crystal & system & method & remark & result \\
\hline
Fm-3m Cs2TeCl6(110) on P31c Ge3N4(10-10) & - & r2SCAN+rVV10 & - & work of separation 0.69 J/m²; shortest distance across 2.18 Å; interface dipole -0.43 eV \\
Os(0001)–GeS monolayer interface & - & r2SCAN+rVV10 with HSE06 band edges & the sheet didn't stay whole; this method failed a lab check: a barrier's change between two contacts, against spectra & electron barrier 0.822 eV; hole barrier 1.577 eV \\
ZnSe(100)/ZnSnP$_2$(100) heterostructure, fit 2 & - & DFT-HSE06 & not checked against measurements & valence offset (film less substrate) -0.21 eV; conduction offset (film less substrate) 0.41 eV \\
V$_5$Si$_3$(110)/tetragonal MoO$_2$(100) & - & r2SCAN+rVV10 & - & work of separation 3.22 J/m²; shortest distance across 1.78 Å; contact potential -2.14 eV \\
Ba$_3$V$_2$O$_8$(0001)/CaI$_2$(0001) heterostructure & - & r2SCAN+rVV10 with HSE06 band edges & - & valence offset (film less substrate) 1.13 eV; conduction offset (film less substrate) 2.19 eV \\
Sr0.5Pb0.5SnO3/La0.5Y0.5ScO3 on KTaO3(001) & - & a dielectric-dependent hybrid+SOC & - & hole barrier from the first layer into the second 0.524 eV; computed first layer's gap 3.373 eV; computed second layer's gap 6.321 eV \\
Cmcm NaAlF4(010) on Fm-3m HfO2(110) & - & r2SCAN+rVV10 with HSE06 band edges & - & valence offset (film less substrate) -3.78 eV; conduction offset (film less substrate) 0.08 eV \\
Pnma PtSi(100) on Pnma MoO3(100) & - & r2SCAN+rVV10 & this method failed a lab check: work of separation & work of separation 1.24 J/m² \\
Pm-3m CuAu3(111) on P21 Te2O5(10-1) & - & r2SCAN+rVV10 & - & shortest distance across 1.90 Å; interface dipole -1.09 eV \\
Bi$_2$TeO$_6$(010)/ZnGeP$_2$(100) heterostructure & - & r2SCAN+rVV10 with HSE06 band edges & - & valence offset (film less substrate) -1.46 eV; conduction offset (film less substrate) -0.36 eV \\
Sb$_2$Te(0001)/TiO$_2$(100) [P4$_2$/mnm] & - & r2SCAN+rVV10 & this method failed a lab check: work of separation & work of separation 0.27 J/m² \\
AlAs(110)/Bi$_2$MgO$_6$(110) & - & r2SCAN+rVV10 & - & work of separation 5.26 J/m²; shortest distance across 1.70 Å; interface dipole -1.59 eV \\
Fm-3m CaF2(111) on Fm-3m Au(111) & - & r2SCAN+rVV10 & an idealized interface; this method failed its lab check & inverse interface capacitance with frozen ions 4.5 m²/F; added equivalent oxide thickness with frozen ions 1.6 Å \\
vertical MoTeSe/WSeS heterostructure of monolayers & - & r2SCAN+rVV10 with HSE06 band edges & this method failed a lab check: barrier for holes & hole barrier from the lower sheet into the upper -0.122 eV \\
P63mc AlN(11-20) on Fm-3m Ni(110) & - & r2SCAN+rVV10 & this method missed its lab check & electronic permittivity of the film along the normal 4.20 \\
RuAl/CdTe(110) metal-semiconductor junction & - & DFT-r2SCAN & - & interface energy 1.06 J/m² \\
Pt$_2$Si/GaN(0001) metal-semiconductor junction & - & r2SCAN with HSE06 band edges & this method failed its lab check & electron barrier 0.84 eV; hole barrier 2.32 eV \\
Hf$_3$Al$_3$C$_5$(0001)/NiSi(111) & - & r2SCAN+rVV10 & - & work of separation 3.54 J/m²; shortest distance across 2.14 Å; contact potential -1.22 eV \\
film of La$_3$W on a-SiO$_2$ & - & r2SCAN with HSE06 band edges & a learned potential made the glass; doubtful & hole barrier 6.135 eV \\
I41/amd Sn(100) on P-4m2 InGaAs2(100) [zincblende (110)] & - & r2SCAN+rVV10 & - & shortest distance across 2.72 Å; interface dipole -0.47 eV \\
Ge–AlGaAs (31.25% Al) heterointerface on GaAs(110) & - & HSE06+SOC & - & hole barrier from the first layer into the second 0.791 eV; computed first layer's gap 0.711 eV; computed second layer's gap 1.719 eV \\
film of crystalline WC on a-HfO$_2$, with 7 interfacial O atoms per nm² & - & r2SCAN with HSE06 band edges & a learned potential made the glass; doubtful & hole barrier 3.604 eV \\
C-for-Si substitution at the graded interface of SiO$_2$ with (111)-oriented Si & 1.95×10¹⁴ per cm² & DFT-r2SCAN & an idealized interface; this method failed its lab check & segregation energy (from the interior of Si) -0.39 eV; potential step from the dopant (rise of SiO2's bands against Si's) -0.05 eV \\
TiC(100)/Ag$_2$F(01-11) & - & r2SCAN+rVV10 & - & work of separation 1.93 J/m²; shortest distance across 2.13 Å; contact potential -0.16 eV \\